Calculated properties

Crystal  Case  Theory  Remark  Equilibrium trap charge state with EF at Ev of a-In₃GaZn₂O₈ [e]  Stable charge state with the Fermi level at the conduction band minimum of a-In₃GaZn₂O₈ [e]
N_O-H complex near the a-HfO₂/a-In₃GaZn₂O₈ interface  at a depth of 6.4 Å in amorphous In₃GaZn₂O₈ from interface 1  HSE06 hybrid DFT  one site in one model; shallow levels aren't counted; the passivant doesn't stay bonded at the defect; includes a wider rearrangement of the stack  4  0.00
Al_In near the a-Al₂O₃/a-In₃GaZn₂O₈ interface  at a depth of 0.1 Å in amorphous Al₂O₃ from interface 1  r2SCAN meta-GGA  one site in one model; shallow levels aren't counted  2  0.00